Calculated properties

Q: What does DFT-PBEsol give for Hf2CuSi4 (space group Cmcm) (r2SCAN structure, axes c < a < b)?
A: The areal ballistic conductance for transport normal to the (001) plane is 0.362 ×10¹⁵ S/m², the areal ballistic conductance for transport normal to the (100) plane is 0.416 ×10¹⁵ S/m², the areal ballistic conductance for transport normal to the (010) plane is 0.177 ×10¹⁵ S/m², the areal ballistic conductance for transport normal to the (110) plane is 0.415 ×10¹⁵ S/m², the areal ballistic conductance for transport normal to the (101) plane is 0.350 ×10¹⁵ S/m² and the areal ballistic conductance for transport normal to the (011) plane is 0.362 ×10¹⁵ S/m².